DFT results

| Crystal | System | Theory | Remark | Result |
|---|---|---|---|---|
| CH2N(ads) → HCN(ads) + H(ads) on the Mo(321) surface | - | harmonic transition-state theory on rev-vdW-DF2 | this method missed its lab check on barriers | lg(k_fwd/s⁻¹) at 200 °C 7.8; lg(k_fwd/s⁻¹) at 300 °C 8.8; lg(k_fwd/s⁻¹) at 400 °C 9.5; log10(k_rev/s⁻¹) at 300 °C, per site at unit coverages 4.3 |
| reaction Si(CH3)2(N(CH3)2)* → N(CH3)2* + Si(CH3)2* on W(110) | - | harmonic transition-state theory on optB88-vdW//rev-vdW-DF2 | the same calculation in rev-vdW-DF2 missed its lab check on barriers | lg(k_fwd/s⁻¹) at 200 °C 6.7; lg(k_fwd/s⁻¹) at 300 °C 7.9; lg(k_fwd/s⁻¹) at 400 °C 8.8; log10(k_rev/s⁻¹) at 300 °C, per site at unit coverages 5.9 |
| the reaction dmap* + O* → CH3N(CH2)CH2CH(CH3)O* + OH* on Ni(111) | dmap: 1-dimethylamino-2-propoxide | harmonic transition-state theory on r²SCAN+rVV10//rev-vdW-DF2 | the same calculation in rev-vdW-DF2 missed its lab check on barriers | 200 °C forward rate constant per site at unit coverages, log10(k/s⁻¹) 1.1; 300 °C forward rate constant per site at unit coverages, log10(k/s⁻¹) 3.2; 400 °C forward rate constant per site at unit coverages, log10(k/s⁻¹) 4.6; log10(k_rev/s⁻¹) at 300 °C, per site at unit coverages 3.8 |
| *Al(C2H5)3 + *IrCl(CO)3 → *Al(C2H5)3Cl + *Ir(CO)3 on the mixed Al/Ir-terminated IrAl(110) surface | - | harmonic transition-state theory on RPBE//rev-vdW-DF2 | a bond is so stretched that an adsorbate may be little more than its pieces; the barrier may be far too high, as the path may not begin at the reactant's lowest pose; no saddle was found on the path | 200 °C forward rate constant per site at unit coverages, log10(k/s⁻¹) 5.1; 300 °C forward rate constant per site at unit coverages, log10(k/s⁻¹) 6.4; 400 °C forward rate constant per site at unit coverages, log10(k/s⁻¹) 7.4; log10(k_rev/s⁻¹) at 300 °C, per site at unit coverages 4.9 |
| the reaction Ir(EtCp)(cod)* → Ir(cyclo[CCH2CH2CHCHCH2CH2CH])(EtCp)* + H* on Si-terminated IrSi(011) (axes b < a < c) | cod: 1,5-cyclooctadiene | harmonic transition-state theory on r²SCAN+rVV10//rev-vdW-DF2 | the same calculation in rev-vdW-DF2 missed its lab check on barriers; the barrier may be too low, as DFT didn't follow the whole path; the barrier may be far too high, as the path may not begin at the reactant's lowest pose | lg(k_fwd/s⁻¹) at 200 °C 11.4; lg(k_fwd/s⁻¹) at 300 °C 11.7; lg(k_fwd/s⁻¹) at 400 °C 11.9; log10(k_rev/s⁻¹) at 300 °C, per site at unit coverages 0.5; log10 of the reaction probability per incident gas molecule at 300 °C 0.0 |
| PO_ads → O_ads + P_ads on NbSi2(10-12), Si-terminated | - | harmonic transition-state theory on optB88-vdW//rev-vdW-DF2 | the same calculation in rev-vdW-DF2 missed its lab check on barriers | lg(k_fwd/s⁻¹) at 200 °C 11.6; lg(k_fwd/s⁻¹) at 300 °C 11.8; lg(k_fwd/s⁻¹) at 400 °C 12.0 |
| surface reaction AlH2* → AlH* + H* on the Al-terminated γ-TiAl(110) surface | - | harmonic transition-state theory on optB88-vdW//rev-vdW-DF2 | the same calculation in rev-vdW-DF2 missed its lab check on barriers; no saddle was found on the path | lg(k_fwd/s⁻¹) at 200 °C 13.0; lg(k_fwd/s⁻¹) at 300 °C 13.1; lg(k_fwd/s⁻¹) at 400 °C 13.1; log10(k_rev/s⁻¹) at 300 °C, per site at unit coverages 8.3 |
| reaction Al(acac)* → Al* + acac* on Al/Ni-terminated NiAl(110) | acac: acetylacetonate | harmonic transition-state theory on optB88-vdW//rev-vdW-DF2 | the same calculation in rev-vdW-DF2 missed its lab check on barriers | lg(k_fwd/s⁻¹) at 200 °C -3.5; lg(k_fwd/s⁻¹) at 300 °C -0.6; lg(k_fwd/s⁻¹) at 400 °C 1.4; log10(k_rev/s⁻¹) at 300 °C, per site at unit coverages 11.3 |